Calculated properties

Crystal  Symmetry  System  Method  Remark  Result
ferroelectric orthorhombic HfO₂  -  nearest-neighbor Zr_Hf–Zr_Hf pair, charge -1, spin 1/2, about C1 symmetry, nucleus: O with 2 Hf at 2.01 to 2.08 Å and 1 Zr at 2.19 Å, 3.58 Å from the atom with the most spin  DD-PBE0 on HSE06 geometries  the electron may be partly the host's own  isotropic ¹⁷O hyperfine coupling a -16.2 MHz; axial ¹⁷O hyperfine coupling b (A∥ = a + 2b) -4.39 MHz; quadrupole coupling eQVzz/h of ¹⁷O 1.80 MHz; net spin on the atom (in its Voronoi cell) 0.061 electrons
corundum (Al₂O₃)  -  nearest-neighbor Y_Al–Zn_Al pair, charge +2, spin 3/2, about C1 symmetry, nucleus: O with 3 Al at 1.87 to 2.01 Å, 4.75 Å from the atom with the most spin  r²SCAN on HSE06 geometries  the ground state is unsure; in a test radical the isotropic part was over 25% off the all-electron value  isotropic ¹⁷O hyperfine coupling a -24.6 MHz; axial ¹⁷O hyperfine coupling b (A∥ = a + 2b) -30.5 MHz
rutile TiO₂  P4₂/mnm, No. 136  nearest-neighbor Ga_Ti–Hᵢ pair, charge -1, spin 1/2, about C1 symmetry, nucleus: O with 3 Ti at 1.87 to 2.04 Å, 2.04 Å from the atom with the most spin  DD-PBE0 on HSE06 geometries  -  isotropic ¹⁷O hyperfine coupling a 5.04 MHz; axial ¹⁷O hyperfine coupling b (A∥ = a + 2b) -2.39 MHz; net spin on the atom (in its Voronoi cell) 0.013 electrons
beta-Ga₂O₃  -  nearest-neighbor Fe_Ga–S_O pair, charge 0, spin 5/2, on the O site with 3 Ga at a mean 1.91 Å and the Ga site with 6 O at a mean 2.00 Å, about C1 symmetry, nucleus: O with 3 Ga at 1.88 to 2.10 Å and 1 Fe at 2.10 Å, 2.1 Å from the atom with the most spin  DD-PBE0 on HSE06 geometries  -  isotropic ¹⁷O hyperfine coupling a -10.4 MHz; axial ¹⁷O hyperfine coupling b (A∥ = a + 2b) -3.14 MHz; quadrupole coupling eQVzz/h of ¹⁷O -2.74 MHz; net spin on the atom (in its Voronoi cell) 0.084 electrons
C-type Y₂O₃  -  Zn_Y, charge -2, spin 1/2, on the Y site with 6 O at a mean 2.28 Å, about C1 symmetry, nucleus: O with 1 Zn at 2.00 Å and 3 Y at 2.24 to 2.29 Å, 2.0 Å from the atom with the most spin  PBEsol on HSE06 geometries  this charge is never the stable one  isotropic ¹⁷O hyperfine coupling a -41.1 MHz; axial ¹⁷O hyperfine coupling b (A∥ = a + 2b) -6.79 MHz; quadrupole coupling eQVzz/h of ¹⁷O -2.69 MHz; net spin on the atom (in its Voronoi cell) 0.052 electrons
m-ZrO₂  -  nearest-neighbor Si_Zr–v_O pair, charge -1, spin 1/2, on the O site with 3 Zr at a mean 2.09 Å, about C1 symmetry, nucleus: O with 1 Si at 1.69 Å and 2 Zr at 2.10 to 2.22 Å, 1.69 Å from the atom with the most spin  PBEsol on HSE06 geometries  -  isotropic ¹⁷O hyperfine coupling a -23.5 MHz; axial ¹⁷O hyperfine coupling b (A∥ = a + 2b) -5.39 MHz; quadrupole coupling eQVzz/h of ¹⁷O -2.75 MHz; net spin on the atom (in its Voronoi cell) 0.038 electrons
MgO  Fm-3m  Li on Mg's site next to Ti on Mg's site, charge 0, spin 1/2, about Cs symmetry, nucleus: O with 1 Ti at 2.09 Å and 5 Mg at 2.12 to 2.13 Å, 2.09 Å from the atom with the most spin, mean of 2 alike  r²SCAN on HSE06 geometries  in a test radical the isotropic part was over 25% off the all-electron value  isotropic ¹⁷O hyperfine coupling a -2.71 MHz; axial ¹⁷O hyperfine coupling b (A∥ = a + 2b) -4.03 MHz
tetragonal HfSiO₄  I4₁/amd, No. 141  nearest-neighbor La_Hf–P_Si pair, charge -1, spin 1/2, about C1 symmetry, nucleus: O with 1 P at 1.67 Å and 2 Hf at 2.07 to 2.21 Å, 1.67 Å from the atom with the most spin  DD-PBE0 on HSE06 geometries  this charge is never the stable one  isotropic ¹⁷O hyperfine coupling a -137 MHz; axial ¹⁷O hyperfine coupling b (A∥ = a + 2b) -26.9 MHz; quadrupole coupling eQVzz/h of ¹⁷O -4.08 MHz; net spin on the atom (in its Voronoi cell) 0.165 electrons
alpha-quartz SiO2  P3221  S on O's site next to a vacancy of O, charge -1, spin 1/2, about C1 symmetry, nucleus: O with 2 Si at 1.58 to 1.68 Å, 3.8 Å from the atom with the most spin  r²SCAN on HSE06 geometries  a lower, rearranged state exists; in a test radical the isotropic part was over 25% off the all-electron value  isotropic ¹⁷O hyperfine coupling a -106 MHz; axial ¹⁷O hyperfine coupling b (A∥ = a + 2b) -7.90 MHz
HfZrO₄ (hafnium zirconium oxide)  Pc, No. 7  Co_Hf, polar orthorhombic phase, Hf and Zr in alternate (001) planes, charge +1, spin 1, about C1 symmetry, nucleus: O with 1 Co at 1.89 Å, 1 Zr at 2.48 Å and 1 Hf at 2.55 Å, 1.89 Å from the atom with the most spin  r²SCAN on HSE06 geometries  a lower, rearranged state exists; the ground state is unsure; in a test radical the isotropic part was over 25% off the all-electron value  isotropic ¹⁷O hyperfine coupling a -51.7 MHz; axial ¹⁷O hyperfine coupling b (A∥ = a + 2b) -56.6 MHz
rutile SnO₂  -  Ag_Sn, charge 0, spin 1/2, about C2h symmetry, nucleus: O with 1 Ag at 2.03 Å and 2 Sn at 2.07 to 2.09 Å, 2.03 Å from the atom with the most spin, mean of 2 alike  DD-PBE0 on HSE06 geometries  -  isotropic ¹⁷O hyperfine coupling a -14.6 MHz; axial ¹⁷O hyperfine coupling b (A∥ = a + 2b) -6.65 MHz; quadrupole coupling eQVzz/h of ¹⁷O 9.39 MHz; net spin on the atom (in its Voronoi cell) 0.036 electrons
rutile GeO₂  P4₂/mnm, No. 136  Mo_Ge, charge +1, spin 1/2, about D2h symmetry, nucleus: O with 3 Ge at 1.85 to 1.92 Å, 4.5 Å from the atom with the most spin, mean of 4 alike  DD-PBE0 on HSE06 geometries  -  isotropic ¹⁷O hyperfine coupling a -0.58 MHz; axial ¹⁷O hyperfine coupling b (A∥ = a + 2b) -0.40 MHz; quadrupole coupling eQVzz/h of ¹⁷O 7.91 MHz; net spin on the atom (in its Voronoi cell) 0.002 electrons
A-type La₂O₃  -  Fe_La, charge +2, spin 7/2, about Cs symmetry, nucleus: O with 1 Fe at 1.91 Å and 3 La at 2.48 to 2.62 Å, 1.91 Å from the atom with the most spin, mean of 2 alike  DD-PBE0 on HSE06 geometries  -  isotropic ¹⁷O hyperfine coupling a -6.93 MHz; axial ¹⁷O hyperfine coupling b (A∥ = a + 2b) -0.95 MHz; quadrupole coupling eQVzz/h of ¹⁷O -1.77 MHz; net spin on the atom (in its Voronoi cell) 0.195 electrons